First-principles data

compound, space group, case, theory, remark, result, measured
AgCl (silver(I) chloride), "R3m, #160", "Cu(Ag) center (site 1 of 4), 1 in 16", revPBE0, -, theoretical maximum bandgap in the neighbourhood of the Fermi energy 3.135 eV; theoretical HOMO-LUMO gap 3.135 eV, "undoped AgCl (rock-salt, Fm-3m): band gap = 3.3 eV (indirect)"
Pb2Ti3O8, P-1, "Ga substituting for Pb, 1 in 4", DFT-r2SCAN, -, ΔE_sub 0.5 eV, -
Ni2CuSb (110) surface, "Fm-3m, #225", 10.4 Å film, r²SCAN+rVV10, -, theoretical band gap 0.0 eV, -
Heusler TiCo2Al, "Fm-3m, #225", -, DFT (LDA), -, net magnetization 0.2 μB per atom, saturation moment per atom = 0.175 μB (L2_1)
Cu2ZnAl2, Pmmn, "(100) surface, 8.1 Å film", SevenNet-l3i5 (machine-learned potential), -, surface formation energy 1.1 J m-2, -
W3Al8, C2/m, -, DFT (LDA), -, V/N 15 Å³ per atom, -
Ag8Cu8PO11, "C222, #21", -, DFT-PBEsol, -, D(E) averaged from about 0.4 eV below to about 0.4 eV above EF 0.323 states/eV per atom, -
Ta2Mo2Si2BC5, "P3m1, #156", far pair, rSCAN, doubtful: it includes the strain energy of another functional's geometry, pair association energy (negative favors association) 0.272 eV, -
SrCo4Ge6, -, "(001)-oriented film, about 8 Å thick (on the ordered crystal's own axes), with Pb for the outermost Ge", vdW-DF-cx, -, D(E) averaged from about 0.2 eV below to about 0.2 eV above EF 0.546 states/eV per atom, -
ScNiCu (110) surface, "I4mm, #107", 11.3 Å film, DFT (LDA), -, D(E) averaged from about 0.2 eV below to about 0.2 eV above EF 0.703 states/eV per atom, -
SrZnO2 (strontium zinc oxide), "P3_121, #152", -, MS1, -, conduction-band effective mass 0.38 m₀, -
Zn3S2Se (10-10) surface, "P31m, #157", 17.3 Å film, DFT-HSE06, -, theoretical band gap 3.2 eV, -